First-principles data

amorphous InGaZnO4 of low density (4.75 g/cm³), Zn atom (neighbours O at 1.92, 1.94, 1.95 and 2.25 Å; H at 1.78 Å; nearest metal Zn at 2.92 Å; 1.78 Å from the defect) at interstitial H (charge 0; as H on metal; nearest metals Zn at 1.8 Å, Zn at 1.8 Å, In at 2.7 Å, Ga at 2.9 Å and In at 3.1 Å) by DFT-r2SCAN (remark: a learned potential made the glass; the structure isn't a minimum in HSE06; the isotropic part lacks core polarization; this form is never the stable one in HSE06) => isotropic ⁶⁷Zn hyperfine coupling -60.0 MHz, principal ⁶⁷Zn hyperfine value (smallest in size) -49.8 MHz, principal ⁶⁷Zn hyperfine value (middle in size) -51.8 MHz, principal ⁶⁷Zn hyperfine value (largest in size) -78.5 MHz
amorphous multicomponent oxide with In, Ga and Zn cations in a mole ratio of 1:3:2, Zn atom (neighbours O at 2.00, 2.06, 2.13 and 2.17 Å; H at 1.85 Å; nearest metal Ga at 3.01 Å; 1.85 Å from the defect) at interstitial H (charge 0; as H on metal; nearest metals Zn at 1.9 Å, Zn at 2.5 Å, Ga at 2.5 Å, Zn at 2.7 Å and Ga at 3.0 Å) by DFT-r2SCAN (remark: a learned potential made the glass; the structure isn't a minimum in HSE06; the isotropic part lacks core polarization; this form is never the stable one in HSE06) => isotropic ⁶⁷Zn hyperfine coupling -21.3 MHz, principal ⁶⁷Zn hyperfine value (smallest in size) -4.8 MHz, principal ⁶⁷Zn hyperfine value (middle in size) -26.6 MHz, principal ⁶⁷Zn hyperfine value (largest in size) -32.4 MHz
amorphous multicomponent oxide with In, Ga and Zn cations in a mole ratio of 5:1:3, Zn atom (neighbours O at 1.89, 2.03 and 2.24 Å; nearest metal Zn at 2.93 Å; 1.79 Å from the defect) with the most spin in its sphere at an O vacancy (charge +1; the missing O was bonded to 3 In and 1 Zn; nearest metals Zn at 1.8 Å, In at 2.2 Å, In at 2.3 Å, In at 2.5 Å and In at 3.6 Å) by HSE06 on r2SCAN geometries (remark: not checked against measurements; a learned potential made the glass; it may ionize in a larger cell; the isotropic part lacks core polarization; this form is never the stable one in HSE06) => isotropic ⁶⁷Zn hyperfine coupling 393 MHz, principal ⁶⁷Zn hyperfine value (smallest in size) 384 MHz, principal ⁶⁷Zn hyperfine value (middle in size) 386 MHz, principal ⁶⁷Zn hyperfine value (largest in size) 410 MHz
Ga-Zn-O in the amorphous phase (Ga:Zn at. ratio 1:1), Zn atom (neighbours O at 1.99, 2.03, 2.05, 2.12 and 2.21 Å; nearest metal Ga at 2.97 Å; 4.72 Å from the defect) at an O vacancy (charge +1; the missing O was bonded to 2 Ga and 1 Zn; nearest metals Ga at 1.7 Å, Ga at 2.9 Å, Zn at 3.0 Å, Ga at 3.0 Å and Ga at 3.7 Å) by HSE06 on r2SCAN geometries (remark: not checked against measurements; a learned potential made the glass; the isotropic part lacks core polarization; this form is never the stable one in HSE06) => isotropic ⁶⁷Zn hyperfine coupling 13.4 MHz, principal ⁶⁷Zn hyperfine value (smallest in size) 13.0 MHz, principal ⁶⁷Zn hyperfine value (middle in size) 13.2 MHz, principal ⁶⁷Zn hyperfine value (largest in size) 14.1 MHz
Ga-Zn-O in the amorphous phase (Ga:Zn at. ratio 1:2), Zn atom (neighbours O at 1.85, 1.86 and 1.98 Å; nearest metal Zn at 2.89 Å; 4.55 Å from the defect) at an O vacancy (charge +1; the missing O was bonded to 1 Ga and 2 Zn; nearest metals Zn at 1.7 Å, Ga at 1.9 Å, Zn at 2.5 Å, Zn at 3.4 Å and Zn at 3.4 Å) by DFT-r2SCAN (remark: not checked against measurements; a learned potential made the glass; the isotropic part lacks core polarization; this form is never the stable one in HSE06) => isotropic ⁶⁷Zn hyperfine coupling 10.7 MHz, principal ⁶⁷Zn hyperfine value (smallest in size) 10.1 MHz, principal ⁶⁷Zn hyperfine value (middle in size) 10.4 MHz, principal ⁶⁷Zn hyperfine value (largest in size) 11.7 MHz
Ga-Zn-O in the amorphous phase (Ga:Zn at. ratio 5:1), Zn atom (neighbours O at 1.97, 1.98, 1.99, 2.20 and 2.33 Å; nearest metal Ga at 2.90 Å; 4.15 Å from the defect) at an O vacancy holding one H (charge 0; as H on metal; the missing O was bonded to 2 Ga and 1 Zn; nearest metals Ga at 1.7 Å, Ga at 1.8 Å, Zn at 2.4 Å, Ga at 2.9 Å and Ga at 3.1 Å) by DFT-r2SCAN (remark: not checked against measurements; a learned potential made the glass; the isotropic part lacks core polarization; this form is never the stable one in HSE06) => isotropic ⁶⁷Zn hyperfine coupling 9.3 MHz, principal ⁶⁷Zn hyperfine value (smallest in size) 8.5 MHz, principal ⁶⁷Zn hyperfine value (middle in size) 8.7 MHz, principal ⁶⁷Zn hyperfine value (largest in size) 10.7 MHz
amorphous multicomponent oxide with In, Ga and Zn cations in a mole ratio of 1:3:6, Zn atom (neighbours O at 1.96, 2.01, 2.15, 2.20 and 2.41 Å; H at 1.81 Å; nearest metal Zn at 2.82 Å; 1.81 Å from the defect) at interstitial H (charge 0; as H on metal; nearest metals Zn at 1.8 Å, Zn at 1.8 Å, Ga at 2.9 Å, Ga at 2.9 Å and Zn at 3.2 Å) by LAK on r2SCAN geometries (remark: a learned potential made the glass; the structure isn't a minimum in HSE06; the isotropic part lacks core polarization; this form is never the stable one in HSE06) => isotropic ⁶⁷Zn hyperfine coupling -19.0 MHz, principal ⁶⁷Zn hyperfine value (smallest in size) -2.8 MHz, principal ⁶⁷Zn hyperfine value (middle in size) -25.4 MHz, principal ⁶⁷Zn hyperfine value (largest in size) -28.9 MHz
Ga-Zn-O in the amorphous phase (Ga:Zn at. ratio 1:5), Zn atom (neighbours O at 1.91, 1.92 and 1.95 Å; nearest metal Zn at 2.89 Å; 1.85 Å from the defect) at an O vacancy (charge +1; the missing O was bonded to 1 Ga and 2 Zn; nearest metals Ga at 1.7 Å, Zn at 1.9 Å, Zn at 2.0 Å, Ga at 3.1 Å and Zn at 3.2 Å) by LAK on r2SCAN geometries (remark: not checked against measurements; a learned potential made the glass; the isotropic part lacks core polarization; this form is never the stable one in HSE06) => isotropic ⁶⁷Zn hyperfine coupling 22.4 MHz, principal ⁶⁷Zn hyperfine value (smallest in size) 15.6 MHz, principal ⁶⁷Zn hyperfine value (middle in size) 17.4 MHz, principal ⁶⁷Zn hyperfine value (largest in size) 34.3 MHz
amorphous multicomponent oxide with In, Ga and Zn cations in a mole ratio of 1:1:4, Zn atom (neighbours O at 1.93, 1.95 and 1.95 Å; nearest metal Zn at 2.85 Å; 1.87 Å from the defect) at an O vacancy (charge +1; the missing O was bonded to 4 Zn; nearest metals Zn at 1.9 Å, Zn at 1.9 Å, Zn at 2.7 Å, Zn at 2.7 Å and Zn at 3.4 Å) by LAK on r2SCAN geometries (remark: not checked against measurements; a learned potential made the glass; it may ionize in a larger cell; the isotropic part lacks core polarization; this form is never the stable one in HSE06) => isotropic ⁶⁷Zn hyperfine coupling 97.0 MHz, principal ⁶⁷Zn hyperfine value (smallest in size) 87.0 MHz, principal ⁶⁷Zn hyperfine value (middle in size) 92.0 MHz, principal ⁶⁷Zn hyperfine value (largest in size) 113 MHz
Ga-Zn-O in the amorphous phase (Ga:Zn at. ratio 2:1), Zn atom (neighbours O at 1.96, 1.99, 1.99 and 2.06 Å; nearest metal Ga at 2.82 Å; 4.5 Å from the defect) at an O vacancy (charge +1; the missing O was bonded to 1 Ga and 2 Zn; nearest metals Zn at 1.5 Å, Ga at 2.0 Å, Zn at 2.8 Å, Ga at 3.0 Å and Zn at 3.1 Å) by HSE06 on r2SCAN geometries (remark: not checked against measurements; a learned potential made the glass; the isotropic part lacks core polarization; this form is never the stable one in HSE06) => isotropic ⁶⁷Zn hyperfine coupling 10.4 MHz, principal ⁶⁷Zn hyperfine value (smallest in size) 9.8 MHz, principal ⁶⁷Zn hyperfine value (middle in size) 9.9 MHz, principal ⁶⁷Zn hyperfine value (largest in size) 11.4 MHz
In-Zn-O in the amorphous phase (In:Zn at. ratio 1:5), metal with the most spin at an O vacancy (charge +1) by LAK on r2SCAN geometries (remark: not checked against measurements; a learned potential made the glass; the isotropic part lacks core polarization; such forms are almost never the stable ones; most sites may ionize in a larger cell) => isotropic ⁶⁷Zn hyperfine coupling (highest of 6 sites where that is Zn) 337 MHz, scatter (1σ) of the isotropic ⁶⁷Zn hyperfine coupling (over 6 sites where that is Zn) 96 MHz
amorphous In-Zn oxide (In:Zn = 1:2), Zn atom (neighbours O at 1.89, 1.93 and 2.03 Å; H at 1.66 Å; nearest metal Zn at 2.90 Å; 1.66 Å from the defect) at interstitial H (charge 0; as H on metal; nearest metals Zn at 1.7 Å, Zn at 1.8 Å, Zn at 2.5 Å, Zn at 3.1 Å and In at 3.3 Å) by HSE06 on r2SCAN geometries (remark: a learned potential made the glass; the structure isn't a minimum in HSE06; the isotropic part lacks core polarization; this form is never the stable one in HSE06) => isotropic ⁶⁷Zn hyperfine coupling -8.4 MHz, principal ⁶⁷Zn hyperfine value (smallest in size) 8.3 MHz, principal ⁶⁷Zn hyperfine value (middle in size) -13.2 MHz, principal ⁶⁷Zn hyperfine value (largest in size) -20.4 MHz